DFT results

HSE06 on r2SCAN geometries predicts that an O atom (bonded to 1 In, 1 Ga and 2 Zn; 3.19 Å from the defect) at an O vacancy (charge +2; the missing O was bonded to 1 In, 1 Ga and 1 Zn; nearest metals In at 2.5 Å, Zn at 2.7 Å, Ga at 2.8 Å, Zn at 3.0 Å and In at 3.1 Å) in amorphous InGaZnO4 of low density (5.24 g/cm³) (remark: such values missed their lab check; a learned potential made the glass; the sign means little, as η is near 1) has a ¹⁷O quadrupolar coupling constant C_Q of 1.71 MHz. DFT (r2SCAN) gives an O atom (bonded to 2 Ga and 1 Zn at 1.83 to 1.99 Å) (the lower in coupling of 2 such) in gallium zinc oxide (amorphous, 2 Ga per 1 Zn) (non-defective cell, melt-quench realization 1) (remark: such values missed their lab check; a learned potential made the glass; the sign means little, as η is near 1) a ¹⁷O quadrupolar coupling constant C_Q of -4.84 MHz and a quadrupolar asymmetry of 0.95. r2SCAN with semicore states predicts that an O atom (bonded to 1 Ga and 3 Zn at 1.84 to 2.39 Å) in amorphous oxide with a metal composition of In:Ga:Zn = 1:3:6 (non-defective cell, melt-quench realization 1) (remark: such values missed their lab check; a learned potential made the glass) has a ¹⁷O quadrupolar coupling constant C_Q of 3.47 MHz. r2SCAN with semicore states gives an O atom (bonded to 2 Ga and 2 Zn at 1.84 to 2.24 Å) in amorphous oxide with a metal composition of In:Ga:Zn = 1:1:4 (non-defective cell, melt-quench realization 1) (remark: such values missed their lab check; a learned potential made the glass) a ¹⁷O quadrupolar coupling constant C_Q of 3.56 MHz.